Relaxed structures from a DFT study of Zn at the coincidence interface of Mo(110) with two sheets of graphene

They can include metastable forms and reference structures, such as a clean host or a free molecule. Learned potentials proposed many of the starting structures, and made any amorphous part.

A slab (C88Mo96Zn), relaxed in r2SCAN+rVV10 with the first 60 atoms held:
185
Lattice="1.8149 10.2666 0 -9.9819 5.1333 0 0 0 30.06" pbc="T T F"
C -5.473 10.73 9.573
C -4.086 11.024 9.614
C -4.894 8.398 9.722
C -5.863 9.403 9.737
C -6.438 11.729 9.739
C -3.52 8.694 9.757
C -3.122 10.023 9.778
C -3.699 12.345 9.825
C -6.036 13.057 9.795
C -4.665 13.352 9.801
C -5.284 7.086 10
C -2.564 7.698 10.038
C -6.088 4.4 10.061
C -4.325 6.07 10.112
C -2.96 6.374 10.145
C -7.204 9.109 10.107
C -1.772 10.313 10.148
C -7.791 11.437 10.077
C -6.99 14.052 10.092
C -4.173 2.376 10.19
C -4.732 4.732 10.185
C -8.411 5.111 10.191
C -7.046 5.419 10.156
C -6.639 6.76 10.165
C 1.209 7.289 10.248
C -1.184 7.99 10.241
C -8.188 10.099 10.226
C -3.769 3.719 10.337
C -2.386 4.034 10.342
C 0.403 4.657 10.347
C -1.989 5.363 10.343
C -0.193 6.996 10.321
C -8.987 7.451 10.337
C -7.604 7.77 10.289
C -0.783 9.33 10.274
C -1.373 11.651 10.318
C -8.371 13.76 10.276
C -1.795 1.696 10.385
C 0.005 3.324 10.447
C -0.593 5.658 10.414
C -9.383 6.122 10.379
C 0.618 9.624 10.358
C -0.797 0.695 10.466
C -1.396 3.029 10.454
Mo -7.962 4.524 12.526
Mo -5.227 4.489 12.514
Mo -3.43 7.044 12.519
Mo -6.158 7.075 12.505
Mo -7.042 9.609 12.515
Mo -7.939 12.18 12.54
Mo -2.529 12.222 12.537
Mo -1.604 1.899 12.626
Mo -2.489 4.467 12.597
Mo 0.206 4.518 12.61
Mo -8.897 7.095 12.6
Mo -0.707 7.073 12.592
Mo -4.327 9.641 12.594
Mo -1.64 9.649 12.56
Mo 1.114 9.608 12.603
Mo -5.235 12.199 12.588
Zn -3.27 10.416 3.229
C -4.261 9.601 6.516
C -6.616 10.301 6.548
C -5.241 10.608 6.481
C -4.838 11.939 6.522
C -4.663 8.273 6.603
C -1.91 8.903 6.65
C -2.887 9.909 6.578
C -7.594 11.307 6.599
C -3.465 12.244 6.628
C -7.192 12.638 6.605
C -5.817 12.944 6.592
C -7.232 4.002 6.722
C 1.018 5.868 6.724
C 0.039 6.874 6.735
C -3.685 7.27 6.7
C -2.312 7.574 6.696
C -6.036 7.969 6.684
C 0.441 8.203 6.716
C -7.016 8.975 6.673
C -0.538 9.21 6.726
C -2.485 11.238 6.655
C -8.168 13.642 6.712
C -4.881 3.301 6.768
C -5.86 4.308 6.778
C 0.618 4.543 6.845
C -8.209 5.006 6.824
C -5.459 5.637 6.817
C -4.086 5.944 6.816
C -6.436 6.644 6.803
C -1.334 6.57 6.786
C -8.383 8.671 6.832
C -0.138 10.536 6.823
C -1.118 11.542 6.817
C -7.767 14.968 6.82
C -0.579 0.573 6.904
C -2.533 2.602 6.928
C -3.512 3.608 6.892
C -0.754 4.239 6.946
C -3.109 4.938 6.899
C -1.735 5.244 6.897
C -7.807 6.336 6.874
C -8.785 7.343 6.924
C -0.177 1.902 6.974
C -1.158 2.908 6.989
Mo -6.164 3.215 14.708
Mo -3.447 3.211 14.74
Mo -7.05 5.777 14.701
Mo -4.333 5.789 14.697
Mo -2.513 8.336 14.733
Mo 0.204 8.344 14.741
Mo -7.935 8.355 14.732
Mo -5.224 8.352 14.702
Mo -8.848 10.924 14.735
Mo -6.143 10.928 14.714
Mo -3.435 10.903 14.724
Mo -0.723 10.903 14.747
Mo -7.059 13.487 14.734
Mo -0.7 3.216 14.78
Mo -9.772 5.779 14.768
Mo -1.61 5.782 14.761
Mo -1.616 1.932 16.972
Mo -7.956 4.494 16.957
Mo -5.245 4.502 16.955
Mo -2.526 4.503 16.963
Mo 0.214 4.497 16.97
Mo -8.859 7.061 16.963
Mo -6.141 7.062 16.954
Mo -3.431 7.068 16.955
Mo -0.698 7.061 16.969
Mo -7.048 9.631 16.96
Mo -4.335 9.632 16.953
Mo -1.615 9.628 16.967
Mo 1.109 9.633 16.971
Mo -7.958 12.2 16.964
Mo -5.238 12.197 16.955
Mo -2.525 12.2 16.964
Mo -6.149 3.217 19.192
Mo -3.429 3.216 19.193
Mo -0.702 3.215 19.19
Mo -9.775 5.781 19.191
Mo -7.053 5.782 19.192
Mo -4.333 5.781 19.191
Mo -1.611 5.781 19.19
Mo -7.957 8.348 19.193
Mo -5.238 8.346 19.191
Mo -2.52 8.348 19.189
Mo 0.205 8.348 19.197
Mo -8.866 10.914 19.197
Mo -6.144 10.914 19.19
Mo -3.428 10.915 19.191
Mo -0.706 10.915 19.198
Mo -7.053 13.48 19.19
Mo -1.61 1.931 21.426
Mo -7.962 4.5 21.426
Mo -5.241 4.498 21.426
Mo -2.518 4.497 21.427
Mo 0.205 4.499 21.426
Mo -8.869 7.066 21.427
Mo -6.146 7.064 21.425
Mo -3.425 7.063 21.426
Mo -0.703 7.065 21.428
Mo -7.053 9.629 21.426
Mo -4.332 9.631 21.425
Mo -1.611 9.632 21.427
Mo 1.113 9.63 21.428
Mo -7.961 12.197 21.427
Mo -5.241 12.199 21.425
Mo -2.519 12.2 21.426
Mo -6.148 3.215 23.556
Mo -3.425 3.216 23.554
Mo -0.702 3.215 23.555
Mo -9.777 5.781 23.555
Mo -7.055 5.78 23.556
Mo -4.331 5.783 23.556
Mo -1.61 5.781 23.555
Mo -7.961 8.347 23.554
Mo -5.239 8.347 23.556
Mo -2.519 8.349 23.556
Mo 0.205 8.348 23.555
Mo -8.869 10.913 23.554
Mo -6.145 10.914 23.555
Mo -3.426 10.915 23.555
Mo -0.703 10.916 23.554
Mo -7.053 13.48 23.556

A slab (C88Mo96), relaxed in r2SCAN+rVV10 with the first 60 atoms held:
184
Lattice="1.8149 10.2666 0 -9.9819 5.1333 0 0 0 30.06" pbc="T T F"
C -5.473 10.73 9.573
C -4.086 11.024 9.614
C -4.894 8.398 9.722
C -5.863 9.403 9.737
C -6.438 11.729 9.739
C -3.52 8.694 9.757
C -3.122 10.023 9.778
C -3.699 12.345 9.825
C -6.036 13.057 9.795
C -4.665 13.352 9.801
C -5.284 7.086 10
C -2.564 7.698 10.038
C -6.088 4.4 10.061
C -4.325 6.07 10.112
C -2.96 6.374 10.145
C -7.204 9.109 10.107
C -1.772 10.313 10.148
C -7.791 11.437 10.077
C -6.99 14.052 10.092
C -4.173 2.376 10.19
C -4.732 4.732 10.185
C -8.411 5.111 10.191
C -7.046 5.419 10.156
C -6.639 6.76 10.165
C 1.209 7.289 10.248
C -1.184 7.99 10.241
C -8.188 10.099 10.226
C -3.769 3.719 10.337
C -2.386 4.034 10.342
C 0.403 4.657 10.347
C -1.989 5.363 10.343
C -0.193 6.996 10.321
C -8.987 7.451 10.337
C -7.604 7.77 10.289
C -0.783 9.33 10.274
C -1.373 11.651 10.318
C -8.371 13.76 10.276
C -1.795 1.696 10.385
C 0.005 3.324 10.447
C -0.593 5.658 10.414
C -9.383 6.122 10.379
C 0.618 9.624 10.358
C -0.797 0.695 10.466
C -1.396 3.029 10.454
Mo -7.962 4.524 12.526
Mo -5.227 4.489 12.514
Mo -3.43 7.044 12.519
Mo -6.158 7.075 12.505
Mo -7.042 9.609 12.515
Mo -7.939 12.18 12.54
Mo -2.529 12.222 12.537
Mo -1.604 1.899 12.626
Mo -2.489 4.467 12.597
Mo 0.206 4.518 12.61
Mo -8.897 7.095 12.6
Mo -0.707 7.073 12.592
Mo -4.327 9.641 12.594
Mo -1.64 9.649 12.56
Mo 1.114 9.608 12.603
Mo -5.235 12.199 12.588
C -4.332 9.672 6.497
C -5.313 10.68 6.477
C -4.909 12.01 6.529
C -4.734 8.344 6.591
C -1.98 8.974 6.634
C -2.957 9.981 6.556
C -6.687 10.372 6.553
C -2.556 11.309 6.645
C -7.665 11.379 6.611
C -3.536 12.315 6.631
C -7.263 12.709 6.622
C -5.889 13.015 6.608
C -7.303 4.073 6.742
C 0.947 5.939 6.736
C -0.032 6.945 6.742
C -3.756 7.341 6.692
C -2.383 7.645 6.687
C -6.107 8.04 6.685
C 0.369 8.274 6.724
C -7.087 9.046 6.677
C -0.609 9.281 6.724
C -8.239 13.713 6.728
C -4.953 3.372 6.778
C -5.931 4.379 6.793
C -8.28 5.077 6.844
C -5.529 5.708 6.826
C -4.157 6.016 6.818
C -1.405 6.641 6.787
C -6.506 6.716 6.812
C -8.454 8.742 6.842
C -0.209 10.607 6.828
C -1.19 11.613 6.817
C -7.839 15.039 6.839
C -0.651 0.644 6.918
C -2.604 2.672 6.937
C -3.583 3.679 6.901
C 0.547 4.614 6.857
C -3.18 5.01 6.905
C -1.806 5.316 6.903
C -7.878 6.407 6.889
C -8.856 7.414 6.938
C -0.248 1.973 6.989
C -1.229 2.979 7.001
C -0.826 4.31 6.957
Mo -6.164 3.215 14.708
Mo -3.447 3.212 14.74
Mo -7.05 5.778 14.701
Mo -4.333 5.789 14.697
Mo -2.513 8.336 14.733
Mo 0.204 8.344 14.741
Mo -7.935 8.355 14.732
Mo -5.224 8.352 14.702
Mo -8.848 10.924 14.735
Mo -6.143 10.929 14.714
Mo -3.435 10.903 14.724
Mo -0.723 10.904 14.747
Mo -7.059 13.487 14.734
Mo -0.7 3.216 14.78
Mo -9.772 5.78 14.768
Mo -1.61 5.783 14.761
Mo -1.616 1.932 16.972
Mo -7.956 4.495 16.957
Mo -5.245 4.502 16.955
Mo -2.526 4.503 16.963
Mo 0.214 4.498 16.97
Mo -8.859 7.061 16.963
Mo -6.141 7.063 16.954
Mo -3.431 7.068 16.955
Mo -0.698 7.061 16.969
Mo -7.048 9.631 16.96
Mo -4.335 9.632 16.953
Mo -1.614 9.628 16.967
Mo 1.109 9.633 16.971
Mo -7.958 12.2 16.964
Mo -5.238 12.198 16.955
Mo -2.525 12.2 16.964
Mo -6.149 3.218 19.192
Mo -3.429 3.216 19.193
Mo -0.702 3.215 19.19
Mo -9.775 5.781 19.191
Mo -7.053 5.782 19.192
Mo -4.333 5.782 19.191
Mo -1.611 5.781 19.19
Mo -7.957 8.348 19.193
Mo -5.238 8.346 19.191
Mo -2.519 8.349 19.189
Mo 0.205 8.348 19.196
Mo -8.866 10.914 19.197
Mo -6.144 10.914 19.19
Mo -3.428 10.916 19.191
Mo -0.706 10.915 19.198
Mo -7.053 13.481 19.19
Mo -1.61 1.931 21.426
Mo -7.961 4.5 21.426
Mo -5.241 4.498 21.426
Mo -2.517 4.497 21.426
Mo 0.205 4.499 21.426
Mo -8.869 7.066 21.426
Mo -6.146 7.065 21.425
Mo -3.425 7.063 21.425
Mo -0.703 7.066 21.427
Mo -7.053 9.63 21.425
Mo -4.331 9.631 21.425
Mo -1.61 9.632 21.427
Mo 1.113 9.631 21.428
Mo -7.961 12.197 21.427
Mo -5.24 12.199 21.425
Mo -2.519 12.2 21.426
Mo -6.148 3.216 23.556
Mo -3.425 3.216 23.554
Mo -0.702 3.215 23.555
Mo -9.777 5.782 23.555
Mo -7.055 5.78 23.555
Mo -4.331 5.783 23.555
Mo -1.61 5.781 23.554
Mo -7.961 8.347 23.554
Mo -5.239 8.347 23.556
Mo -2.519 8.349 23.555
Mo 0.205 8.348 23.554
Mo -8.868 10.914 23.554
Mo -6.145 10.914 23.555
Mo -3.426 10.915 23.555
Mo -0.703 10.916 23.554
Mo -7.053 13.481 23.556
